DFT results

DFT (r2SCAN) gives Pd8ZnAl2 [Immm] a permittivity at 633 nm (ε1) of -6.1 and a permittivity at 633 nm (ε2) of 20.
DFT (r2SCAN) predicts that La2IrAgC [P4/mmm] has a permittivity at 633 nm (ε1) of -5.9 and a permittivity at 633 nm (ε2) of 16.
DFT (r2SCAN) predicts that GaFeIr₂ [#225] has a permittivity at 633 nm (ε1) of 16 and a permittivity at 633 nm (ε2) of 24.
DFT (r2SCAN) gives Sn₃AlIr₄La₂ [#115] a permittivity at 633 nm (ε1) of 2.3 and a permittivity at 633 nm (ε2) of 17.
DFT (r2SCAN) gives ZnCu₂Ir [#123] a permittivity at 633 nm (ε1) of -5.4 and a permittivity at 633 nm (ε2) of 24.
r2SCAN+rVV10 predicts that La4Zn3Sb8 [I-42m] has a permittivity at 633 nm (ε1) of 11 and a permittivity at 633 nm (ε2) of 12.
DFT (r2SCAN) gives RhCuSr₂O₆ [#87] a permittivity at 633 nm (ε1) of -0.85 and a permittivity at 633 nm (ε2) of 10.
DFT (r2SCAN) gives Y4HfZn5 [P4/mmm] a permittivity at 633 nm (ε1) of 3.3 and a permittivity at 633 nm (ε2) of 18.
DFT (r2SCAN) gives ZrInSeS [#160] a permittivity at 633 nm (ε1) of 9.4 and a permittivity at 633 nm (ε2) of 4.1.
DFT (r2SCAN) predicts that Ga₃PtMg₃ [#12] has a permittivity at 633 nm (ε1) of -10 and a permittivity at 633 nm (ε2) of 25.
DFT (r2SCAN) gives ZnHf₄C₃ [#194] a permittivity at 633 nm (ε1) of -1.0 and a permittivity at 633 nm (ε2) of 11.
DFT (r2SCAN) predicts that VRhIr [Cmcm] has a permittivity at 633 nm (ε1) of 7.0 and a permittivity at 633 nm (ε2) of 47.
DFT (r2SCAN) predicts that Pt₂RhY [#123] has a permittivity at 633 nm (ε1) of -3.5 and a permittivity at 633 nm (ε2) of 15.
DFT (r2SCAN) gives GaTc₂Pa [#123] a permittivity at 633 nm (ε1) of 9.3 and a permittivity at 633 nm (ε2) of 22.
DFT (r2SCAN) gives LaAgIn [P-62m] a permittivity at 633 nm (ε1) of -4.0 and a permittivity at 633 nm (ε2) of 25.
DFT (r2SCAN) gives Zn₉PdRh₂ [#123] a permittivity at 633 nm (ε1) of -8.6 and a permittivity at 633 nm (ε2) of 7.1.
DFT (r2SCAN) gives Cu₂TiP₂ [#164] a permittivity at 633 nm (ε1) of 7.0 and a permittivity at 633 nm (ε2) of 23.
DFT (r2SCAN) predicts that Au₂Pt₃Ba [#191] has a permittivity at 633 nm (ε1) of -4.5 and a permittivity at 633 nm (ε2) of 23.
r2SCAN+rVV10 predicts that VNiTe [#164] has a permittivity at 633 nm (ε1) of 11 and a permittivity at 633 nm (ε2) of 18.
DFT (r2SCAN) predicts that GaVTi₂C [#123] has a permittivity at 633 nm (ε1) of 8.8 and a permittivity at 633 nm (ε2) of 18.
DFT (r2SCAN) gives YCu3Si2 [C2/m] a permittivity at 633 nm (ε1) of -0.29 and a permittivity at 633 nm (ε2) of 12.
DFT (r2SCAN) predicts that Zn₂AuMg₃Y₃ [#189] has a permittivity at 633 nm (ε1) of -11 and a permittivity at 633 nm (ε2) of 20.
DFT (r2SCAN) predicts that PdIrY₂ [#123] has a permittivity at 633 nm (ε1) of -5.8 and a permittivity at 633 nm (ε2) of 9.6.
DFT (r2SCAN) gives Sn₂PdMgLa [#119] a permittivity at 633 nm (ε1) of 1.9 and a permittivity at 633 nm (ε2) of 18.